Calculated properties

Formula & Symmetry & Theory & Result \\
\hline
ordered AlP$_{0.4}$Sb$_{0.6}$ & Imm2 & sX-LDA & theoretical smallest direct gap 0.768 eV \\
Pu4BiSb3 & Pm-3m & PET-OMat-S (machine-learned potential) & polycrystalline transverse sound velocity 1.655 km/s; Θ$_{D}$ (elastic) 173.8 K \\